Calculated properties

formula; space group; method; density [g/cm³]; cohesive energy [eV/atom]; states at Fermi level [per eV per atom]
Hf₄Zr₂N; C2/m; r2SCAN meta-GGA; 10.79; 6.54; 0.688